[r2SCAN] double perovskite Ba2ZnOsO6: site moments (Os) = 0.89 μB, site moments (O) = 0.08 μB
[r²SCAN+U] Sr2CuPtO6 [No. 14]: site moments (Cu) = 0.73 μB, site moments (Pt) = 0.57 μB
[r2SCAN] CrMn3N [No. 31]: site moments (Cr) = -2.46 μB, site moments (N) = -0.06 μB
[r2SCAN] BaSrIrO4 [I4mm]: site moments (Ir) = 0.44 μB
[r²SCAN+rVV10] KAm2Cl6 [No. 162]: site moments (Am) = 6.16 μB
[r²SCAN+U] K2BaPuBr8 [P2/m]: site moments (Pu) = 4.05 μB
[r²SCAN+rVV10] C9H13ClCuN2O3 [P21]: site moments (Cu) = 0.64 μB, site moments (Cl) = 0.05 μB
[r2SCAN] CsNpSF2 [No. 63]: site moments (Np) = 3.26 μB, site moments (S) = -0.05 μB
[r²SCAN+U] Cs2LiCeI6 [No. 225]: site moments (Ce) = 1.03 μB
[r²SCAN+rVV10] Tl3GdBr6 [P21/c]: site moments (Gd) = 6.97 μB
[r2SCAN] EuAuP [No. 194]: site moments (Eu) = 6.84 μB, site moments (P) = -0.05 μB
[r²SCAN+rVV10] Cu3MoTe4 [No. 215]: site moments (Mo) = 0.78 μB
[r2SCAN] Ti6MnAs2 [No. 189]: site moments (Mn) = 2.08 μB
[r²SCAN+rVV10] Rb4Y3USe8 [No. 166]: site moments (U) = 2.63 μB
[r2SCAN] Ba2CaAmO6 [No. 14]: site moments (Am) = 3.20 μB
[r2SCAN] CoPd2Ag [No. 166]: site moments (Co) = 2.25 μB, site moments (Pd) = 0.19 μB